First-principles data

Sc6TeSe3S2 in C2/m by DFT (r2SCAN) → R(450 nm) 12 %, R(550 nm) 40 %, R(633 nm) 58 %, R(650 nm) 60 %
Nb3Ta8 in C2/m by DFT (r2SCAN) → R(450 nm) 45 %, R(550 nm) 40 %, R(633 nm) 51 %, R(650 nm) 56 %
Al4Ga2Ca in P42/mnm by DFT (r2SCAN) → R(450 nm) 74 %, R(550 nm) 73 %, R(633 nm) 74 %, R(650 nm) 74 %
Pt4PdY in P-6m2 by DFT (r2SCAN) → R(450 nm) 60 %, R(550 nm) 63 %, R(633 nm) 64 %, R(650 nm) 65 %
Pt2CrTa in P4/mmm by DFT (r2SCAN) → R(450 nm) 55 %, R(550 nm) 56 %, R(633 nm) 54 %, R(650 nm) 53 %
GaPt6Mo in P4/mmm by DFT (r2SCAN) → R(450 nm) 63 %, R(550 nm) 62 %, R(633 nm) 61 %, R(650 nm) 60 %
Ni8NbSc3 in R3m by DFT (r2SCAN) → R(450 nm) 55 %, R(550 nm) 62 %, R(633 nm) 72 %, R(650 nm) 72 %
AlLa2Sb4 in P-4m2 by r²SCAN+rVV10 → R(450 nm) 47 %, R(550 nm) 43 %, R(633 nm) 38 %, R(650 nm) 38 %
LaY2Al6 in P6/mmm by DFT (r2SCAN) → R(450 nm) 56 %, R(550 nm) 55 %, R(633 nm) 54 %, R(650 nm) 54 %
AgMgBa in Pnma by DFT (r2SCAN) → R(450 nm) 52 %, R(550 nm) 63 %, R(633 nm) 64 %, R(650 nm) 65 %
C15 Al2Gd by DFT (r2SCAN) → R(450 nm) 55 %, R(550 nm) 56 %, R(633 nm) 59 %, R(650 nm) 60 %
ScRu2Ga2 in P4/mbm by DFT (r2SCAN) → R(450 nm) 43 %, R(550 nm) 58 %, R(633 nm) 58 %, R(650 nm) 58 %
CaLaSn in P4/nmm by DFT (r2SCAN) → R(450 nm) 52 %, R(550 nm) 44 %, R(633 nm) 45 %, R(650 nm) 45 %
SrAu2 in Imma by DFT (r2SCAN) → R(450 nm) 48 %, R(550 nm) 49 %, R(633 nm) 41 %, R(650 nm) 40 %
Ag5Mg12Ba2 in R-3m by DFT (r2SCAN) → R(450 nm) 67 %, R(550 nm) 72 %, R(633 nm) 70 %, R(650 nm) 69 %
Mn2TiHf in Fm-3m by DFT (r2SCAN) → R(450 nm) 39 %, R(550 nm) 37 %, R(633 nm) 34 %, R(650 nm) 35 %
Ac2SI2 in R-3m by r²SCAN+rVV10 → R(450 nm) 19 %, R(550 nm) 27 %, R(633 nm) 35 %, R(650 nm) 40 %
SnNi4La2As3 in P-4m2 by DFT (r2SCAN) → R(450 nm) 41 %, R(550 nm) 45 %, R(633 nm) 47 %, R(650 nm) 47 %
Mg3Rh2Ag in P4/mmm by DFT (r2SCAN) → R(450 nm) 55 %, R(550 nm) 61 %, R(633 nm) 69 %, R(650 nm) 69 %
La4NTeSe2 in Cmcm by r²SCAN+rVV10 → R(450 nm) 20 %, R(550 nm) 17 %, R(633 nm) 20 %, R(650 nm) 21 %
AlRuSc2 in P4/mmm by DFT (r2SCAN) → R(450 nm) 50 %, R(550 nm) 50 %, R(633 nm) 51 %, R(650 nm) 51 %
Zn3CuPt in C2/c by DFT (r2SCAN) → R(450 nm) 52 %, R(550 nm) 61 %, R(633 nm) 70 %, R(650 nm) 72 %
ZrCu3Se4 in P-43m by DFT (r2SCAN) → R(450 nm) 26 %, R(550 nm) 18 %, R(633 nm) 17 %, R(650 nm) 17 %
IrNi2Sc5 in I4/mcm by DFT (r2SCAN) → R(450 nm) 46 %, R(550 nm) 49 %, R(633 nm) 50 %, R(650 nm) 50 %
YBa5S6 in C2/m by r²SCAN+rVV10 → R(450 nm) 15 %, R(550 nm) 11 %, R(633 nm) 9 %, R(650 nm) 8 %
Al3Ag2IrZrHf2 in Amm2 by DFT (r2SCAN) → R(450 nm) 48 %, R(550 nm) 44 %, R(633 nm) 50 %, R(650 nm) 52 %
ZrFe5 in P6/mmm by DFT (r2SCAN) → R(450 nm) 51 %, R(550 nm) 56 %, R(633 nm) 60 %, R(650 nm) 60 %
Zn4YbCa in Imm2 by DFT (r2SCAN) → R(450 nm) 63 %, R(550 nm) 69 %, R(633 nm) 66 %, R(650 nm) 66 %
Zn4Rh3MgSr2 in P-4m2 by DFT (r2SCAN) → R(450 nm) 52 %, R(550 nm) 58 %, R(633 nm) 58 %, R(650 nm) 59 %
Ag2Mg3Sr in C2/m by DFT (r2SCAN) → R(450 nm) 71 %, R(550 nm) 79 %, R(633 nm) 85 %, R(650 nm) 85 %
ZnAu2Ag3 in Cmmm by DFT (r2SCAN) → R(450 nm) 66 %, R(550 nm) 81 %, R(633 nm) 89 %, R(650 nm) 89 %
BiBa2TeO6 in Fm-3m by DFT (r2SCAN) → R(450 nm) 19 %, R(550 nm) 23 %, R(633 nm) 15 %, R(650 nm) 14 %